Computed values

At the MS-B86bl level, Nb<sub>2</sub>PtRh<sub>5</sub> [#42] (near configuration) (remark: doubtful: the average over energy may be far from the value at the Fermi level itself, and can even change the other way) shows an average DOS within approximately ±0.4 eV of the Fermi level of 0.546 states/eV per atom.

According to rSCAN, a neutral Rh-on-Hf antisite in HfRhP [P31m] (27-atom cell) has an average DOS within approximately ±0.4 eV of the Fermi level of 0.491 states/eV per atom.

At the SG4 level, Pt<sub>2</sub>Ni<sub>6</sub>Ge<sub>3</sub>Si<sub>5</sub> [#6] shows an average DOS within approximately ±0.4 eV of the Fermi level of 0.323 states/eV per atom.

According to DFT-r2SCAN, a neutral C vacancy (next to 1 Mo and 3 Si) in W2MoSiC4 [P3m1] (32-atom cell) has an average DOS within approximately ±0.4 eV of the Fermi level of 0.456 states/eV per atom.

At the DFT (LDA) level, Ga replacing In (site 1 of 2) in Sc<sub>12</sub>In<sub>3</sub>Sn [#123] (1-in-6 replacement) (remark: doubtful: the average over energy may be far from the value at the Fermi level itself, and can even change the other way) shows an average DOS within approximately ±0.4 eV of the Fermi level of 1.486 states/eV per atom.

At the r²SCAN+D3(BJ) level, Ni<sub>10</sub>As<sub>2</sub>Te<sub>3</sub>Se [#38] shows an average DOS within approximately ±0.4 eV of the Fermi level of 0.693 states/eV per atom and an enthalpy of mixing ΔH<sub>mix</sub> from the I4/mmm end members Ni<sub>5</sub>AsTe<sub>2</sub> and Ni<sub>5</sub>AsSe<sub>2</sub> of 0.613 meV/atom.

According to DFT-PBEsol, O substituting for N (site 1 of 6) in HfZr4TiN6 [P3m1] (1 in 18) has an average DOS within approximately ±0.4 eV of the Fermi level of 0.342 states/eV per atom.

According to BEEF-vdW, a neutral vacancy on the Zn sublattice in Sc<sub>4</sub>Rh<sub>2</sub>CuZn [#166] (32-site supercell) has an average DOS within approximately ±0.4 eV of the Fermi level of 0.714 states/eV per atom.

At the DFT-PBEsol level, Nb substituting for Zr (site 1 of 4) in Zr5Te6 [P-3m1] (1 in 15) shows an average DOS within approximately ±0.4 eV of the Fermi level of 0.640 states/eV per atom.

According to DFT-r2SCAN, In<sub>3</sub>GaP<sub>4</sub> [#221] has an average DOS within approximately ±0.4 eV of the Fermi level of 0.431 states/eV per atom.

At the PBEsol+SOC level, Mn<sub>3</sub>Fe<sub>5</sub> [#25] shows an average DOS within approximately ±0.4 eV of the Fermi level of 1.249 states/eV per atom and a maximum spin magnetic moment on a single atom of 0.006 μB.

According to r²SCAN+SOC, a neutral vacancy on the Hg sublattice in Pd<sub>5</sub>HgSe [#123] (28-site supercell) has an average DOS within approximately ±0.4 eV of the Fermi level of 0.442 states/eV per atom.

According to DFT-PBEsol, Zn replacing Pt in Pt<sub>2</sub>Al<sub>3</sub> [#164] (1-in-18 replacement) has an average DOS within approximately ±0.4 eV of the Fermi level of 0.179 states/eV per atom.

According to DFT-r2SCAN, Re substituting for Ti in NiAs-type TiSe [P63/mmc] (1 in 18) has an average DOS within approximately ±0.4 eV of the Fermi level of 0.708 states/eV per atom.

According to DFT-r2SCAN, a neutral Hf-on-Co antisite in HfRh<sub>2</sub>Co [#123] (32-site supercell) has an average DOS within approximately ±0.4 eV of the Fermi level of 0.540 states/eV per atom, a spin polarization P close to the Fermi level of -43.80 %, a total magnetic moment per cell of 15.15 μB and a maximum spin magnetic moment on a single atom of 2.061 μB.

At the r²SCAN+D3(BJ) level, Ca<sub>3</sub>Ag<sub>2</sub>Zn<sub>7</sub> [#166] shows an average DOS within approximately ±0.4 eV of the Fermi level of 0.435 states/eV per atom.

At the DFT-HSE06 level, Sc<sub>4</sub>Ru<sub>3</sub>Pd [#123] shows an average DOS within approximately ±0.4 eV of the Fermi level of 0.400 states/eV per atom.

At the DFT-HSE06 level, Cu replacing Au in Lu<sub>2</sub>Au<sub>2</sub>In [#127] (1-in-12 replacement) shows an average DOS within approximately ±0.4 eV of the Fermi level of 0.475 states/eV per atom.

At the PBEsol+SOC level, TiCoGe [#157] shows an average DOS within approximately ±0.4 eV of the Fermi level of 0.817 states/eV per atom, a maximum spin magnetic moment on a single atom of 0.335 μB and a maximum absolute site-resolved orbital moment m<sub>orb</sub> of 0.018 μB.

According to r²SCAN+SOC, As replacing Sb in Mg<sub>8</sub>LaSb<sub>6</sub> [#148] (1-in-12 replacement) has an average DOS within approximately ±0.4 eV of the Fermi level of 0.225 states/eV per atom.

At the HISS level, ScZrS3 [P-6c2] shows an average DOS within approximately ±0.4 eV of the Fermi level of 0.196 states/eV per atom.

According to DFT-HSE06, Fe replacing Ga in Ni<sub>2</sub>GaO<sub>4</sub> [#141] (1-in-4 replacement) has an average DOS within approximately ±0.4 eV of the Fermi level of 0.209 states/eV per atom, a spin polarization P close to the Fermi level of 100 %, a total magnetic moment per cell of 17 μB and a maximum spin magnetic moment on a single atom of 3.985 μB.

At the r²SCAN-L level, La<sub>2</sub>Ni<sub>4</sub>AuSb<sub>3</sub> [#115] shows an average DOS within approximately ±0.4 eV of the Fermi level of 0.583 states/eV per atom.

At the DFT-PBEsol level, a neutral Fe vacancy in Ti2FeCoSb2 [I-42d] (24-atom cell) shows an average DOS within approximately ±0.4 eV of the Fermi level of 0.824 states/eV per atom, a spin polarization P close to the Fermi level of -16.44 %, a total magnetic moment per cell of 1.64 μB and a maximum spin magnetic moment on a single atom of 0.786 μB.